{"formula": "hydroxylated m-HfO2(-111) surface with 2.3 nm⁻² terminal and 2.3 nm⁻² bridging OH", "case": "reaction O-H* + PCl3 → O-PCl2* + HCl (first ligand exchange), 1.31 nm² cell", "xc": "RPBE//r2SCAN+rVV10", "remark": "not checked against measurements", "adsorption energy E_ads of the reactant (negative = exothermic) [eV]": 0.34, "reaction energy from separated reactants to separated products [eV]": -0.35}
{"formula": "4H-SiC", "case": "B(Si)-Ga(Si) pair, in its lowest form at each charge", "xc": "HSE06", "remark": "the pair may not be bound; not checked against measurements", "charge-state -2 relaxation volume, Fermi level pinned to the valence band edge [Å3]": -1.4, "relaxation volume (charge state -2, electron reservoir at the CBM) [Å3]": -2.2, "biaxial strain coefficient of the formation energy ((001) plane, tensile strain positive) in charge state -2, Fermi energy at the valence-band maximum [meV/%]": 103, "strain derivative of the defect formation energy for uniaxial stress along [100] (tensile strain positive), charge state -2, E_F at the VBM, minimum over defect orientations [meV/%]": 35, "max. dE_f/dε over orientations (uniaxial stress ∥ [100], tensile ε > 0, q = -2, E_F = E_VBM) [meV/%]": 46}
{"formula": "hydroxylated (101) surface of α-cristobalite SiO2 with 4.9 single silanol groups nm⁻²", "case": "etch step (*O)2SiF2 + HF(g) + NH3(g) → (*O)SiF3 + *OH + NH3(g) (HF breaking the Si-O back bond, with NH3 as the proton's relay; once the site has reacted with 1 HF), 1.63 nm² cell", "xc": "transition-state theory on r2SCAN+rVV10", "remark": "this method missed its lab check on barriers; a higher saddle may lie on the way; the products lie above the transition state", "log10(k/s⁻¹) from the adsorbed state at 25 °C": 2.5, "log10(k/s⁻¹) from the adsorbed state at 250 °C": 7.1, "log10(k/s⁻¹) from the adsorbed state at 600 °C": 9.6}
{"formula": "HCOO adsorbed on Mo(110) precovered with 1.1 PhMe per nm²", "case": "1.75 nm² cell", "xc": "RPBE//rev-vdW-DF2", "remark": "the same calculation in rev-vdW-DF2 missed its lab check on clean surfaces", "ΔE_form with H2O, CH4 and H2 gases as the energy reference [eV]": 0.95}
{"formula": "C_O defect near the interface between amorphous HfO2 and the amorphous InGaZnO4 beneath it", "case": "0.9 Å into the amorphous InGaZnO4 from interface 1", "xc": "HISS", "remark": "one site in one model; one charge is only metastable; includes a wider rearrangement of the stack; the same calculation in HSE06 missed its lab check", "(+4/+3) charge transition level above the a-InGaZnO4 VBM [eV]": 5.00, "(+2/+1) charge transition level above the a-InGaZnO4 VBM [eV]": 4.74, "(0/-1) charge transition level above the a-InGaZnO4 VBM [eV]": 6.11, "(0/-2) charge transition level above the a-InGaZnO4 VBM [eV]": 4.76}
{"formula": "otherwise H-covered Si(110)", "case": "band of the rock of CH3 bonded to Ga (the 2nd highest in wavenumber of 3 such; 2 modes per cell) at the reacting site after the step Ga(CH3)3(g) → Ga(CH3)2* + CH3* (at two bonded surface atoms (bare Si and bare Si)), 1.3 nm² cell", "xc": "PBEsol", "remark": "the product may have lower forms", "intensity-weighted band center in the harmonic approximation [cm-1]": 675}
{"formula": "corundum (Al2O3)", "case": "Re(Al) center, charge -1, spin 1/2, about C1 symmetry, nucleus: Al with 6 O at 1.81 to 1.99 Å, 3.51 Å from the atom with the most spin", "xc": "r2SCAN on HSE06 geometries", "²⁷Al C_Q [MHz]": -3.91, "Voronoi spin population of the atom [electrons]": 0.002}
{"formula": "amorphous oxide with a metal composition of In:Ga:Zn = 1:2:1", "case": "O atom (bonded to 1 In, 1 Ga and 1 Zn; 2.57 Å from the defect) at interstitial H (charge +1; as a hydroxyl; nearest metals Ga at 2.3 Å, Ga at 2.4 Å, In at 2.8 Å, Ga at 2.9 Å and In at 3.0 Å)", "xc": "HSE06 on r2SCAN geometries", "remark": "such values missed their lab check; a learned potential made the glass; includes a lasting rearrangement of the glass", "nuclear quadrupole coupling constant C_Q of ¹⁷O [MHz]": 4.26}